Computed values

ScInO₃ in R-3, #148 / MACE-MPA-0 (machine-learned potential) / bulk elastic modulus 162 GPa
NiPt₃GeSi₃ in Pm, #6 / PET-OMat-S (machine-learned potential) / bulk elastic modulus 159 GPa